Simulation summary

[GGA-PBEsol] Co1 Li1 Sc2 (space group Fm-3m), V_Sc×, pure-element reservoirs, 32-atom supercell: defect formation energy = 1.92 eV
[PBEsol+D3(BJ)] Br1 Cs1 I1 K1 (space group Pmm2), V_K×, +1% biaxial epitaxial strain on (100) (ordered-phase indexing), 32-atom simulation cell, elemental phases as reference: defect formation energy = 4.55 eV
[PET-OMat-S+D3(BJ) (machine-learned potential)] C5 Ge1 Si6 (space group P31m), Si_C× (site 2 of 2), pure-element reservoirs, 36-atom supercell: defect formation energy = 1.87 eV
[SevenNet-l3i5 (machine-learned potential)] Mo3 N5 W2 (space group P-6m2), V_N× (next to 6 Mo), pure-element reservoirs, 40-atom supercell: defect formation energy = 1.52 eV
[r2SCAN meta-GGA] Mn1 O2 Zn1 (space group P1), V_O× (site 3 of 4), pure-element reservoirs, 32-atom supercell (remark: doubtful: it includes the strain energy of another functional's geometry): defect formation energy = 4.27 eV
[r2SCAN meta-GGA] Cu3Au-type VPt3, B_i×, supercell of 32 atoms, under platinum-rich conditions (remark: doubtful: it includes the strain energy of another functional's geometry): defect formation energy = 0.48 eV
[PET-OMat-S (machine-learned potential)] S3 Se1 Sn1 Ti1 (space group P3m1), S_Sn×, pure-element reservoirs, 24-atom supercell (remark: doubtful: it includes the strain energy of another functional's geometry): defect formation energy = 2.56 eV
[r2SCAN+rVV10] Hf1 S6 Sn1 Zr1 (space group P3m1), Hf_i×, pure-element reservoirs, 36-atom supercell (remark: doubtful: it includes the strain energy of another functional's geometry): defect formation energy = -1.89 eV
[MACE-MPA-0 (machine-learned potential)] Si3 Sn1 (space group P3m1), V_Sn×, supercell of 36 atoms, under silicon-rich conditions: defect formation energy = 2.13 eV
[optB88-vdW] Sc2O2S (space group P63/mmc), neutral S interstitial, 30-atom cell, from the pure elements (remark: doubtful: it includes the strain energy of another functional's geometry): defect formation energy = 3.97 eV
[GGA-PBEsol] Ba1 O9 Sr2 Ti3 (space group P4/mmm), V_O× (site 1 of 4), pure-element reservoirs, 30-atom supercell: defect formation energy = 5.44 eV
[MS2] Ge3 N8 Si3 (space group P-6), V_Ge×, pure-element reservoirs, 28-atom supercell (remark: doubtful: it includes the strain energy of another functional's geometry): defect formation energy = 8.23 eV
[DFT-LDA] Cd3 S1 Se2 (space group Cm), V_S× (site 2 of 2), pure-element reservoirs, 24-atom supercell (remark: doubtful: it includes the strain energy of another functional's geometry): defect formation energy = 3.02 eV
[GGA-PBEsol] TiVRuC (space group P-3m1), neutral Ti vacancy, 32-atom cell, from the pure elements: defect formation energy = 5.17 eV
[r2SCAN meta-GGA] Hf1 S8 Sn3 (space group R-3m), V_S× (next to 1 Hf and 2 Sn), pure-element reservoirs, 24-atom supercell (remark: doubtful: it includes the strain energy of another functional's geometry): defect formation energy = 1.72 eV
[GGA-PBEsol] A15 Zr3Sn (space group Pm-3n), Sn_Zr×, supercell of 32 atoms, under tin-rich conditions: defect formation energy = -0.87 eV
[GGA-PBE] NiAs-type manganese monotelluride, V_Te×, supercell of 36 atoms, under manganese-rich conditions: defect formation energy = 2.03 eV
[PET-OMat-S (machine-learned potential)] As1 Cu2 (space group P4/nmm), V_As×, supercell of 24 atoms, under copper-rich conditions: defect formation energy = 1.29 eV
[PET-MAD-S 1.6 (machine-learned potential)] Cl2 Sb2 W1 Zr1 (space group P-6m2), W_Sb×, pure-element reservoirs, 24-atom supercell (remark: doubtful: it includes the strain energy of another functional's geometry): defect formation energy = 2.07 eV
[PET-OMat-S (machine-learned potential)] trilithium bismuthide (space group P63/mmc), V_Bi×, supercell of 24 atoms, under lithium-rich conditions: defect formation energy = 0.62 eV
[DFT-LDA] ZrSi2 (space group Cmcm), neutral Si vacancy (next to 2 Si and 6 Zr), 30-atom cell, Si-rich (remark: doubtful: it includes the strain energy of another functional's geometry): defect formation energy = 1.61 eV
[PBE+D3] Sn2SiGeO8 (space group Immm), neutral Sn vacancy, 24-atom cell, from the pure elements (remark: doubtful: it includes the strain energy of another functional's geometry): defect formation energy = 10.52 eV
[SCAN] Ge5 Si1 Sn2 (space group R3m), Ge_Sn× (next to 1 Ge and 3 Sn), pure-element reservoirs, 32-atom supercell (remark: doubtful: it includes the strain energy of another functional's geometry): defect formation energy = -0.30 eV
[MACE-MPA-0 (machine-learned potential)] Mo1 Te8 W3 (space group Pm), V_Te× (site 1 of 8), pure-element reservoirs, 24-atom supercell (remark: doubtful: it includes the strain energy of another functional's geometry): defect formation energy = 1.71 eV